DFT results

Formula, Symmetry, System, Functional, Remark, Result
SrCF, C2/m, -4.5% biaxial strain in the (001) plane, HSE06 hybrid DFT, -, theoretical band gap 5.18 eV
Ti₂Hg₃Rb₂S₈, P1̄, at the lattice parameters of Rb₂Hg₃Sn₂S₈, DFT (PBEsol), -, theoretical smallest direct gap 2.020 eV
PtPd₂CoTe₆, R3̄, under 2 GPa, HSE06 hybrid DFT, -, volume 22.3 Å³ per atom
Ni₃RuV₂, P4/mmm, -, HSE06 hybrid DFT, -, volume 11.7 Å³ per atom
Ni₂RuCo, Pmm2, ordered variant in Pmm2, PBEsol+DMFT, -, largest lasting moment of a d shell in the paramagnet 0.741 μB; largest instantaneous moment of a d shell 1.617 μB; mass enhancement of the quasiparticles 1.879
ZrSrSb₂, R3̄m, -, r2SCAN meta-GGA, -, density 5.754 g/cm³; mean distance to the nearest neighbour 3.053 Å; lattice constant a 4.307 Å; lattice constant c 22.76 Å; mean distance from the Zr site to its 6 nearest neighbours 2.970 Å
BiCu₂LaO₂Se₂, Cmm2, at the lattice parameters of LaCu₂BiO₂Te₂, r2SCAN meta-GGA, -, onset of strong absorption (10 per μm) 1.575 eV; reflectance at 589 nm 31.96 %; refractive index at 589 nm 3.230; extinction coefficient at 589 nm 1.047; refractive index at 193 nm 1.923; extinction coefficient at 193 nm 1.795
CuK₄RbAs₂, R3̄m, -, PET-MAD-S 1.6 (machine-learned potential), -, elastic constant C44 4.09 GPa; Poisson's ratio (Hill average) 0.312; longitudinal speed of sound in a polycrystal 3.224 km/s; transverse speed of sound in a polycrystal 1.684 km/s; elastic Debye temperature 177.9 K
SiTe, Cmc2₁, uniaxial strain ∥ [001]: -0.75%, GLLB-SC, -, mean electron effective mass 0.24 electron masses
ordered Mg₀.₇₅Cd₀.₂₅F₂, Cmmm, ε_biax = +3% in the (100) plane, r2SCAN meta-GGA, doubtful, hole mass (harmonic mean over directions) 1.895 m_e
Hg2Sn2AsSb3, Amm2, -, SevenNet-l3i5 (machine-learned potential), -, formation energy 0.02 eV per atom
Pt₅Rh, P4/mmm, -, AM05, doubtful: it includes the strain energy of another functional's geometry, formation energy 0.01 eV per atom
NiPd₂Fe₈Mn, Pmm2, uniaxial strain ∥ [001]: +1.2%, HISS, -, theoretical band gap 0.00 eV
C₁₀H₆B₂F₄N₄, C2/m, under 4 GPa, HISS, -, mean electron effective mass 3.17 electron masses
CaAg₂SiS₄, Pmn2₁, ε_biax = +3% in the (001) plane, SevenNet-0 (machine-learned potential), -, "energy relative to the unstrained cell 6.912 meV/atom; mean in-plane stress, positive in tension 1.546 GPa"
W9Cu, Cmmm, -, PET-OMat-S (machine-learned potential), -, lowest optical phonon at the zone centre (negative if imaginary) 25.37 cm⁻¹
NpRh2Si2, I4/mmm, -, PBEsol+SOC, -, "density of states within about 0.2 eV of the Fermi level 1.447 states/eV per atom; largest spin moment on one atom 3.056 μB; largest orbital moment on one atom, in size 3.174 μB"
Al₃InAs₂P₂, P3m1, "uniaxial [112̄0] strain of -1.5%, laterally clamped", DFT (PBEsol), -, mean electron effective mass 0.36 electron masses
Ge₂Si₂C, Imm2, ε_biax = -3.6% in the (100) plane, DFT (PBEsol), -, theoretical band gap 0.00 eV
RuScSr₂O₆, C2/m, -, DFT (PBEsol), -, theoretical band gap 0.00 eV
MnGeN₂, P6₃/mmc, -, rMS-RPBEl, -, volume 10.8 Å³ per atom
Al₄Pt₅PdCe₂, Cmmm, at the lattice parameters of Ca₂PdPt₅Al₄, rev-vdW-DF2+SOC, -, "largest spin moment on one atom 0.670 μB; largest orbital moment on one atom, in size 0.762 μB"
Nb₆C₃N, R3, -, PET-MAD-S 1.6 (machine-learned potential), -, formation energy -0.81 eV per atom
RhPS, Pmn2₁, -, WC, doubtful: it includes the strain energy of another functional's geometry, formation energy -0.78 eV per atom
C₁₃H₁₀N₄O₅, C2, -, rVV10, doubtful, mean electron effective mass 3.79 electron masses
AuFr₄Br₃, Cmmm, -, r2SCAN meta-GGA, -, lattice constant a 10.54 Å; lattice constant b 14.88 Å; lattice constant c 5.257 Å; density 5.354 g/cm³; mean distance to the nearest neighbour 3.712 Å
In₂Al₆As₇Bi, P3m1, -, PET-OMat-S (machine-learned potential), -, lowest optical phonon at the zone centre (negative if imaginary) 19.72 cm⁻¹
Ga₆Ta₅, Cmmm, -, BEEF-vdW, -, density of states within about 0.4 eV of the Fermi level 0.445 states/eV per atom
PtP₂O₂, R3̄m, -, r2SCAN+rVV10, -, density 6.184 g/cm³; mean distance to the nearest neighbour 2.060 Å; lattice constant a 3.020 Å; lattice constant c 29.47 Å; mean distance from the P site to its first shell of neighbours 2.122 Å
ordered In₀.₂₅Al₀.₇₅P, Amm2, "+2% (100) biaxial strain, out-of-plane dimension fixed", MACE-MPA-0 (machine-learned potential), -, "energy relative to the unstrained cell 11.60 meV/atom; mean in-plane stress, positive in tension 4.049 GPa"
Ta2NbVC3, Cm, -, DFT-LDA, -, density of states within about 0.2 eV of the Fermi level 0.457 states/eV per atom
Sr₄Se₃, R3̄m, -, rev-vdW-DF2, -, formation energy -1.79 eV per atom